Simulation summary

Sr₂Cu₅Si₃ (Ibam); r²SCAN; heat of formation: -0.26 eV/atom
MgZrRuIr (F4̄3m); r²SCAN; colour parameter L*: 71; CIELAB a* (+ red, − green): 17; colour coordinate b*: -2; metric chroma C*_ab: 17
RbCrGe2Cl8 (P-3); HSE06; theoretical E_g (direct): 3.27 eV
Ba₂ErInS₅ (Cmc2₁); HSE06 (remark: 4f levels left out); theoretical band gap: 2.75 eV
La₄SnSb (C2/c); r²SCAN; number of electrons in occupied 5p states per Sn atom: 2.7; barycentre of the filled part of the Sn 5p band referenced to the Fermi energy: -2.02 eV; number of electrons in occupied 5s states per Sb atom: 1.5; barycentre of the filled part of the Sb 5s band referenced to the Fermi energy: -9.33 eV; number of electrons in occupied 5p states per Sb atom: 3.6; barycentre of the filled part of the Sb 5p band referenced to the Fermi energy: -2.69 eV
BaSrNi (C2/m); r2SCAN+rVV10; resistivity × MFP, worst axis: 102 ×10⁻¹⁶ Ω m²
Ru₂InSi (P4/mmm); r²SCAN; incompressibility: 214 GPa
Zr₃Ir₂Pd (Cmmm); r²SCAN; σ_abs/V for a small spherical nanoparticle in water at λ = 400–700 nm: 19 μm²/μm³; σ_abs/V for a small spherical nanoparticle in water at λ = 700–1350 nm: 4.9 μm²/μm³
Tl₂RhBr₆ (Fm3̄m); r2SCAN+rVV10; theoretical band gap in the semiconducting spin channel: 1.38 eV
Rb₂AgBiCl₆ (rubidium silver bismuth chloride) (I4/m); r2SCAN+rVV10; in-plane (ab) electron effective mass: 0.59 m0; m_e*[001]: 0.49 m0
Ag₂Zn₂Al₃ (P2₁/c); r²SCAN; absorptive part of the interband relative permittivity at 0.5 eV: 131; absorptive part of the interband relative permittivity at 0.75 eV: 84; absorptive part of the interband relative permittivity at 1 eV: 71; absorptive part of the interband relative permittivity at 1.25 eV: 68; absorptive part of the interband relative permittivity at 1.5 eV: 51; absorptive part of the interband relative permittivity at 2 eV: 28
SrNi₄Si₆ (I4̄2m); r²SCAN; average atomic basin volume of strontium from Bader analysis: 15.4 Å³; average atomic basin volume of nickel from Bader analysis: 13.0 Å³; average atomic basin volume of silicon from Bader analysis: 15.3 Å³